First-principles data

HSEsol run on rhombohedral ScZn3RbS5 (space group R3m) finished: formation energy = -1.34 eV atom⁻¹
HSE06 run on cotunnite strontium fluoride finished: formation energy = -4.03 eV atom⁻¹ [measured: SrF2 (Fm-3m): formation enthalpy -289 kcal/mol (298 K)]